According to r2SCAN on r2SCAN+rVV10 geometries, arsenic-doped 2H-MoTe2 (P63/mmc) at a doping level of 5.4×10²⁰ atoms/cm³ (2.08% Te-site substitution) (non-SOC calculation, bulk layered phase, ordered array of charge-neutral dopants, undoped lattice constants from r2SCAN+rVV10) (remark: the same calculation in HSE06 missed its lab check) has an optical mass m_opt of the pristine host in the rigid-band approximation (RBA) at equivalent hole doping of 1.25 m_e and a ħω_p (unscreened, undoped host in the RBA, equal hole density) of 0.774 eV. According to HSE06 on r2SCAN geometries, 3C-SiC:B (F-43m, [B] = 3.0×10²¹ cm⁻³, 6.25% of C sites) (periodic dopants in charge state q = 0, undoped lattice parameters from r2SCAN, w/o SOC) (remark: this method missed its lab check) has an optical mass m_opt of the pristine host in the rigid-band approximation (RBA) at equivalent hole doping of 0.707 m_e and a ħω_p (unscreened, undoped host in the RBA, equal hole density) of 2.43 eV. According to TASK on r2SCAN geometries, SiGe (F-43m) with In replacing 1.56% of the Si atoms (3.7×10²⁰ cm⁻³) (ordered alloy supercell, periodic charge-neutral doping, pristine r2SCAN lattice constants, SOC not included) (remark: the same calculation in HSE06 missed its lab check) has an optical mass m_opt of the pristine host in the rigid-band approximation (RBA) at equivalent hole doping of 0.273 m_e and a ħω_p (unscreened, undoped host in the RBA, equal hole density) of 1.36 eV. According to r2SCAN on r2SCAN+rVV10 geometries, 2H-WS2:Cl (P63/mmc, 6.25% S-site substitution, [Cl] = 2.3×10²¹ cm⁻³) (non-SOC calculation, bulk layered phase, ordered array of charge-neutral dopants, undoped lattice constants from r2SCAN+rVV10) (remark: the same calculation in HSE06 missed its lab check; the sampled k-points may miss some valleys) has a conductivity effective mass of the undoped host with an equal electron concentration in jellium of 0.640 m_e and an unscreened free-carrier plasma energy of the undoped crystal with as many electrons and a uniform neutralising background of 2.23 eV. At the HSE06 on r2SCAN geometries level, 3C-SiC:P (F-43m, [P] = 1.5×10²¹ cm⁻³, 3.12% of Si sites) (periodic dopants in charge state q = 0, undoped lattice parameters from r2SCAN, w/o SOC) (remark: this method missed its lab check) shows an optical effective mass for the same electron doping modeled by a rigid Fermi-level shift in the undoped host of 0.362 m_e and an unscreened Drude plasma frequency of the pure host with equivalent rigid-band electron doping of 2.40 eV. At the TASK on r2SCAN geometries level, Sb-substituted Si3Ge (P-4m2, 0.694% of Si atoms replaced, dopant density 2.5×10²⁰ cm⁻³) (ordered alloy, periodic array of neutral dopants, site beside 2 Si and 2 Ge, at the undoped r2SCAN lattice, site symmetry mm2, no spin-orbit coupling) (remark: the same calculation in HSE06 missed its lab check; another form is close in energy, and other methods may prefer it) shows an optical effective mass for the same electron doping modeled by a rigid Fermi-level shift in the undoped host of 0.448 m_e and an unscreened Drude plasma frequency of the pure host with equivalent rigid-band electron doping of 0.880 eV. At the TASK on r2SCAN geometries level, Bi-substituted Si3Ge (P-4m2, 0.694% of Si atoms replaced, dopant density 2.5×10²⁰ cm⁻³) (ordered alloy, periodic array of neutral dopants, site beside 2 Si and 2 Ge, at the undoped r2SCAN lattice, site symmetry mm2, no spin-orbit coupling) (remark: the same calculation in HSE06 missed its lab check; another form is close in energy, and other methods may prefer it; the sampled k-points may miss some valleys) shows a conductivity effective mass of the undoped host with an equal electron concentration in jellium of 0.446 m_e and an unscreened free-carrier plasma energy of the undoped crystal with as many electrons and a uniform neutralising background of 0.881 eV. According to r2SCAN meta-GGA, SiGe (F-43m) with Al replacing 1.56% of the Ge atoms (3.7×10²⁰ cm⁻³) (ordered alloy supercell, periodic charge-neutral doping, pristine r2SCAN lattice constants, SOC not included) (remark: the same calculation in HSE06 missed its lab check) has an optical mass m_opt of the pristine host in the rigid-band approximation (RBA) at equivalent hole doping of 0.298 m_e and a ħω_p (unscreened, undoped host in the RBA, equal hole density) of 1.30 eV.